Computed values

CoMg2Cs3H9 [No. 12] by r2SCAN -> nearest neighbours (Co–H) 1.60 Å, nearest neighbours (Mg–H) 1.94 Å, nearest neighbours (Cs–H) 2.91 Å
GaMgSrGe2 [No. 119] by r2SCAN -> electrons per atom (filled shells, Ga 4s) 1.2, band centre from the Fermi level (filled shells, Ga 4s) -6.74 eV, electrons per atom (filled shells, Ga 4p) 2.4, band centre from the Fermi level (filled shells, Ga 4p) -3.81 eV, electrons per atom (filled shells, Ge 4s) 1.6, band centre from the Fermi level (filled shells, Ge 4s) -8.36 eV
AuAg2Pt [No. 12] by r2SCAN -> colour CIELAB (L*) 80, colour CIELAB (a*) 1, colour CIELAB (b*) 6, colour CIELAB (C*) 6
Na2BiIO6 [P21/c] by r2SCAN+SOC -> valence spin splitting 0.00 meV, valence spin splitting coefficient α 0.00 eV Å, conduction spin splitting 0.00 meV, conduction spin splitting coefficient α 0.00 eV Å